Computed values

We ran transition-state theory with Eckart tunneling on ωB97M-V//ωB97X-D3(BJ) on the bimolecular gas-phase addition step NH$_3$ + CrO$_2$Cl$_2$ → Cr(NH$_2$O)(OH)Cl$_2$ (remark: not checked against measurements; spin-contaminated; part of the path wasn't followed, so the barrier may be higher; one step's saddle wasn't found in DFT; needs a change of spin, so may be far slower; may be far slower at low pressure) and found that its log10 of the rate constant in cm³ molecule⁻¹ s⁻¹ (100 °C, singlet path, high-pressure limit) is -23.5, its log10 of the rate constant in cm³ molecule⁻¹ s⁻¹ (200 °C, singlet path, high-pressure limit) is -21.3, its log10 of the rate constant in cm³ molecule⁻¹ s⁻¹ (300 °C, singlet path, high-pressure limit) is -19.8 and its log10 of the rate constant in cm³ molecule⁻¹ s⁻¹ (400 °C, singlet path, high-pressure limit) is -18.7.

We ran transition-state theory with Eckart tunneling on PBE0-D3(BJ)//ωB97X-D3(BJ) on the gas-phase reaction MoH2Cp2 + Si(OH)(NH2)3 → MoH2(OSi(NH2)3)Cp + CpH (second reactant: a molecular model of a silanol on nitride; surface modeled: silicon nitride) (remark: not checked against measurements; another of the model's groups binds in the highest saddle, which may lie too low; part of the path wasn't followed, so the barrier may be higher) and found that its log10 of the rate constant in cm³ molecule⁻¹ s⁻¹ (100 °C, high-pressure limit) is -36.6, its log10 of the rate constant in cm³ molecule⁻¹ s⁻¹ (200 °C, high-pressure limit) is -32.3, its log10 of the rate constant in cm³ molecule⁻¹ s⁻¹ (300 °C, high-pressure limit) is -29.5 and its log10 of the rate constant in cm³ molecule⁻¹ s⁻¹ (400 °C, high-pressure limit) is -27.5.